Within PBE0-D3(BJ)/SMD//B3LYP-D4, aqueous Sn–N bond cleavage by HF and H3O⁺ in the Sn(OH)3-NHSn(OH)3 cluster model of an oxidized tin nitride surface (3 additional explicit water molecules, 1 M preassociated etchant, incoming ligand binds to the metal first) (remark: this method missed its lab check; includes the metal's uptake of water; the metal may hold too few waters; forms with a further bridge, which can be much lower, were left out) is found to have a Gibbs energy of the reactant complex relative to the separated reactants (25 °C) of -118.0 kJ/mol, a Gibbs energy of the second transition state relative to the separated reactants (Sn-N breaks and H transfer, 25 °C) of -67.6 kJ/mol and a Gibbs energy of the product complex relative to the separated reactants (25 °C) of -174.5 kJ/mol.